## CrP4Zn3 in C2/m, no. 12
r2SCAN+rVV10 results
maximum local magnetic moment: 2.08 μB
μ0M: 0.00 T
absolute DOS spin polarization at EF: 0.00 %
E(lowest non-FM order) − E(FM): -28 meV per magnetic atom

## SrZrSi in Cmcm
r²SCAN results
ρ: 4.00 g/cm³
decomposition energy (negative if stable): 256 meV/atom
atomization energy per atom: 4.47 eV atom⁻¹
DOS at EF: 0.67 per eV per atom

## BaP2 in P21/m, no. 11
r²SCAN results
magnetic moment per atom: 0.0 μB/atom

## Mn4Ir2Zn2C in P4/mmm
r²SCAN results
cell volume per atom: 13 Å³ per atom

## AuBO4Sn in P-1, no. 2
r2SCAN+rVV10 results
formation enthalpy: -1.6 eV atom⁻¹

## Ga3O6Y in P2/c, no. 13
r²SCAN results
magnetic moment per atom: 0.0 μB/atom

## Al2N3NaZn in Pmn21, no. 31
r²SCAN results
ρ: 3.70 g/cm³
decomposition energy (negative if stable): 110 meV/atom
atomization energy per atom: 4.32 eV atom⁻¹

## Ba3Mn2Sc2Si2O5 in I4/mmm
r²SCAN results
remark: the magnetic order is undecided
maximum local magnetic moment: 3.37 μB
μ0M: 0.30 T
absolute DOS spin polarization at EF: 26 %
E(lowest non-FM order) − E(FM): 0.0 meV per magnetic atom

## AcS2 in P4bm, no. 100
r²SCAN results
ρ: 6.28 g/cm³
atomization energy per atom: 5.30 eV atom⁻¹

## In2O in P-3m1
r²SCAN results
cell volume per atom: 19 Å³ per atom

## CrNiSi2 in P21/m, no. 11
r²SCAN results
maximum local magnetic moment: 1.81 μB
μ0M: 0.00 T
absolute DOS spin polarization at EF: 0.00 %
E(lowest non-FM order) − E(FM): -67 meV per magnetic atom

## Ni9Sn in P4/m, double counting: fixed, bands: pbesol, kelvin: 600
PBEsol+DMFT at 600 K with a fixed double counting results
relative DMFT spectral weight of the magnetic ions at the poorer gap edge (taken as 0 for no gap or a gap set by a wide band): 0.00 %

## VNi8As2 in Immm
PBEsol results
magnetic moment per atom: 0.0 μB/atom

## LaSbTe3 in P2/c, no. 13
r2SCAN+rVV10 results
ρ: 6.67 g/cm³
decomposition energy (negative if stable): 32 meV/atom
atomization energy per atom: 3.90 eV atom⁻¹
DOS at EF: 0.13 per eV per atom

## Mo(NH3)F6 in Cm
r2SCAN+rVV10 results
formation enthalpy: -1.9 eV atom⁻¹

## BaGa2GeTe5 in Ima2, no. 46
r²SCAN results
ρ: 5.30 g/cm³
decomposition energy (negative if stable): 25 meV/atom
atomization energy per atom: 3.28 eV atom⁻¹

## CrLiO6Tc2 in R3, no. 146
r2SCAN+U results
ρ: 5.72 g/cm³
decomposition energy (negative if stable): 53 meV/atom

## MgTa2O5 in C2/m
r²SCAN results
formation enthalpy: -2.8 eV atom⁻¹

## Zr2TiO6 in P-1, (-111) surface
r²SCAN results
surface energy per unit area: 0.8 J/m^2

## V3SnC in Pm-3m, double counting: fixed, bands: pbesol, kelvin: 600
PBEsol+DMFT at 600 K with a fixed double counting results
relative DMFT spectral weight of the magnetic ions at the poorer gap edge (taken as 0 for no gap or a gap set by a wide band): 0.00 %

## CuFe2Hf5 in P63/mmc, no. 194
r²SCAN results
remark: the magnetic order is undecided
magnetic moment per atom: 0.0 μB/atom

## MoO in R-3m
r²SCAN results
magnetic moment per atom: 0.0 μB/atom

## MgRu2Se5 in Pmn21
r2SCAN+rVV10 results
formation enthalpy: -0.7 eV atom⁻¹

## Cu2Ta2Se5 in P2
r2SCAN+rVV10 results
formation enthalpy: -0.7 eV atom⁻¹